Computed values

PaPt3 (P6_3/mmc) | r2SCAN+D3(BJ)-ATM | DOS within ~0.4 eV of EF: 0.506 states/eV per atom
PbGeF4 (P21) | r2SCAN+rVV10 (remark: doubtful: it relaxed to a cell whose proportions differ from the given one's by over 8%) | average volume per atom: 15.1 Å³ per atom
ordered Mg0.8Cd0.2Se (11-20) surface (R3m), 8.5 Å thick film | PBE | electron affinity: 3.79 eV
Hf2S3Se (P3m1), neutral Se vacancy, 24-atom cell | PBE (remark: doubtful) | DOS within ~0.4 eV of EF: 0.273 states/eV per atom
Al2PAs (P3m1) | PBEsol | average volume per atom: 21.6 Å³ per atom
Rh2S3 (R-3c), Ni(Rh), substitution level 1/12 | PBE | net spin magnetic moment per cell: 1.002 Bohr magnetons | maximum local spin moment: 0.514 Bohr magnetons
Y3Sc4N7 (R3m) | r2SCAN+D3(BJ)-ATM | formation energy: -2.10 eV atom⁻¹
rhombohedral LaAlO3 (R-3c) | PBEsol | computed bandgap energy: 3.94 eV [expt.: band gap 5.6 eV (perovskite)]
IrNiSi2 (010) surface (Pmc2_1), 6.0 Å thick film | PBE | average nearest-neighbor distance: 2.299 angstrom | slab thickness between the outermost nuclei: 4.836 angstrom | separation of the closest pair of atoms: 2.298 angstrom
Ta6Mo (001) surface (C2/m), 14.5 Å thick film | EAM (force field) | surface energy per unit area: 2.43 J/m^2
MgZnGe2O6 (Cm) | SevenNet-0 (machine-learned potential) | formation energy: -1.88 eV atom⁻¹
ordered Sn0.5Ge0.5 (Imm2), As(Ge) (site 3 of 5), substitution level 1/15 | LDA | energy of substitution: 0.24 eV
Zn2GaAl3O8 (R-3m), neutral Zn(Al), 28-atom supercell, referenced to the pure elements | revPBE+D3(BJ) | formation energy: 5.85 eV
B2AsN (Cm) | PET-MAD-S 1.6 (machine-learned potential) | excess enthalpy over a mechanical mixture of P63mc BAs and P63mc BN: 563.9 meV/atom
orthorhombic Ni3Sn2 (100) surface, 14.1 Å thick film | MACE-MPA-0 (machine-learned potential) | surface energy per unit area: 1.31 J/m^2
PbSn3O8 (Cmmm) | HSE06@PBE | computed bandgap energy: 1.84 eV
BiSbSeTe2 (P2_1/m) | MACE-MPA-0+D3(BJ) (machine-learned potential) | formation energy: -0.27 eV atom⁻¹
ScSnGeSbSeS4 (P3m1) | LDA (remark: doubtful: it includes the strain energy of another functional's geometry) | excess enthalpy over a mechanical mixture of P3m1 ScSnGeSbSe5 and P3m1 ScSnGeSbS5: 26.88 meV/atom
ZrMo2 (I4_1/amd), neutral Zr(Mo), 24-atom supercell at -0.8% (001) epitaxial strain | LDA | DOS within ~0.4 eV of EF: 0.695 states/eV per atom
MgCdHgZnTe4 (C2) | PBEsol+D3(BJ) | electron effective mass m*: 0.08 m₀
AgGaAsBr (010) surface (Cc), 8.3 Å thick film | PBEsol | ionization energy: 5.06 eV
NaHF2 (R-3m), Ca(Na), substitution level 1/8 | MACE-MPA-0 (machine-learned potential) | energy of substitution: -1.77 eV
TiNbSi4 (Amm2) | PBEsol | DOS within ~0.2 eV of EF: 0.414 states/eV per atom
RuCuAl4 (R-3m) | PBE (remark: doubtful: it includes the strain energy of another functional's geometry) | formation energy: -0.26 eV atom⁻¹
hcp Au (P63/mmc), (0001) surface, 12.2 Å film | PBE | DOS within ~0.2 eV of EF: 0.321 states/eV per atom
Ag2InAlSe4 (I-4) | PBEsol | unit-cell parameter a: 5.989 angstrom | lattice parameter c: 11.45 angstrom
Ca3S2Se (P-6m2), (11-20) surface, 4.0 Å film | r2SCAN | ionization energy: 5.48 eV
Ba2CaMoO6 (Fm-3m), (110) surface, 12.0 Å film | PBE | surface energy per unit area: 0.80 J/m^2
BaSi (Cmcm) | PBE | DOS within ~0.2 eV of EF: 0.320 states/eV per atom
TiGe3O8 (Immm) | rigid-ion Morse (force field) (remark: doubtful: the cell and its end members may not have kept one structure) | excess enthalpy over a mechanical mixture of P42/mnm GeO2 and P42/mnm TiO2: 8.371 meV/atom
In3Al2P4As (Cm) | LDA | unit-cell parameter a: 6.997 angstrom | lattice constant b: 4.040 angstrom | lattice parameter c: 16.68 angstrom
IrPtSi2 (100) surface (Pmn2_1), 5.3 Å thick film | PBEsol | WF: 4.93 eV